First-principles data

Ti2CSn MAX phase [P63/mmc], +2.25% shear strain between [11-20] and [1-100] by PBE -> energy relative to the unstrained cell 1.957 meV/atom, shear stress 1.898 GPa